ωB97M-V/SMD//B3LYP-D4 predicts that the second transition state in the aqueous oxidation of the Si-H bond of SiH(SiH3)2-H (a cluster model of silicon) by HO2⁻ (no further explicit waters, etchant at 1 mol/L, multistep oxidation; at this point: H-O forms, Si-H breaks and O-O breaks) (remark: probably too high, as this functional overestimates saddles with a long O-O bond) has a Wiberg bond index of the Si–H bond to the leaving group of 0.47, an IAO charge on the central Si atom of 0.55 e and an IAO charge on the leaving H of -0.17 e.
ωB97M-V/SMD//B3LYP-D4 gives the intermediate in the aqueous cleavage of the Si-H bond of Si(OSiH3)(SiH3)2-H (a cluster model of silicon's native oxide) by F⁻ with NH4⁺ (3 further explicit waters, etchant at 1 mol/L, its parts already together, associative path; at this point: adduct) a Wiberg bond index of the Si–H bond to the leaving group of 0.89, an IAO charge on the central Si atom of 0.74 e, an IAO charge on the leaving H of -0.17 e and a Wiberg bond index of the newly formed Si–F bond of 0.34.
ωB97M-V/SMD//B3LYP-D4 gives the second transition state in the aqueous cleavage of the Si-H bond of Si-H on the dimer of a nine-atom cage cut from Si(100) and capped with H (a cluster model of silicon) by F⁻ with NH4⁺ (3 further explicit waters, etchant at 1 mol/L, its parts already together, associative path; at this point: Si-H breaks and H transfer) a Wiberg bond index of the Si–H bond to the leaving group of 0.07, an IAO charge on the central Si atom of 0.60 e and an IAO charge on the leaving H of -0.38 e.
ωB97M-V/SMD//B3LYP-D4 gives the intermediate in the aqueous cleavage of the Si-H bond of SiH2(NH2)-H (a cluster model of hydrogen-rich nitride or polysilazane) by water (3 further explicit waters, in pure water, associative path; at this point: adduct) a Wiberg bond index of the Si–H bond to the leaving group of 0.91, an IAO charge on the central Si atom of 0.98 e, an IAO charge on the leaving H of -0.20 e and a Wiberg bond index of the newly formed Si–O bond of 0.54.
ωB97M-V/SMD//B3LYP-D4 predicts that the intermediate in the aqueous oxidation of the Si-H bond of SiF3-H by H2O2 with HF (3 further explicit waters, etchant at 1 mol/L, its parts already together, multistep oxidation; at this point: adduct) has a Wiberg bond index of the Si–H bond to the leaving group of 0.81, an IAO charge on the central Si atom of 1.79 e, an IAO charge on the leaving H of -0.24 e and a Wiberg bond index of the newly formed Si–O bond of 0.49.
ωB97M-V/SMD//B3LYP-D4 predicts that the first transition state in the aqueous cleavage of the Si-H bond of SiH(GeH3)(OH)-H (a cluster model of SiGe) by OH⁻ (3 further explicit waters, etchant at 1 mol/L, associative path; at this point: Si-O forms) has a Wiberg bond index of the Si–H bond to the leaving group of 0.87, an IAO charge on the central Si atom of 0.92 e, an IAO charge on the leaving H of -0.21 e and a bond order (Wiberg) of the nascent Si–O bond of 0.10.
ωB97M-V/SMD//B3LYP-D4 predicts that the second transition state in the aqueous cleavage of the Si-H bond of Si(GeH3)3-H (a cluster model of SiGe) by F⁻ with NH4⁺ (3 further explicit waters, etchant at 1 mol/L, its parts already together, associative path; at this point: Si-H breaks and H transfer) has a Wiberg bond index of the Si–H bond to the leaving group of 0.26, an IAO charge on the central Si atom of 0.52 e and an IAO charge on the leaving H of -0.23 e.
ωB97M-V/SMD//B3LYP-D4 gives the second intermediate in the aqueous cleavage of the Si-H bond of Si(OSiH3)(SiH3)2-H (a cluster model of silicon's native oxide) by water (helped by H3PO4) (3 further explicit waters, etchant at 1 mol/L, associative path; at this point: adduct) a Wiberg bond index of the Si–H bond to the leaving group of 0.74, an IAO charge on the central Si atom of 0.76 e and an IAO charge on the leaving H of -0.28 e.
ωB97M-V/SMD//B3LYP-D4 predicts that the second transition state in the aqueous cleavage of the Si-H bond of SiF3-H by water (helped by H3PO4) (3 further explicit waters, etchant at 1 mol/L, associative path; at this point: Si-H breaks and H transfer) has a Wiberg bond index of the Si–H bond to the leaving group of 0.34, an IAO charge on the central Si atom of 1.97 e and an IAO charge on the leaving H of -0.22 e.